Within r2SCAN, Mn₃HgSe₃Te (space group P3m1, no. 156) (AFM stacking of FM (112̄0) layers) is found to have a net spin moment of 0.00 Bohr magnetons per atom.

the rhodium silver fluoride RhAgF₆ (space group R3̄, no. 148) was studied in HSE06, where its net spin moment equals 0.25 Bohr magnetons per atom.

VPt₂Al₄ intermetallic (space group R3̄m, no. 166) (+3% [11̄00] uniaxial strain, lateral dimensions fixed) was studied in PBEsol (remark: not the ground state), where its net spin moment equals 0.00 Bohr magnetons per atom.

Mn₃FeCo₂Ni₆ intermetallic (space group Pmm2, no. 25) (under biaxial strain of -2% in the (001) plane) was studied in HSE06, where its net spin moment equals 1.79 Bohr magnetons per atom.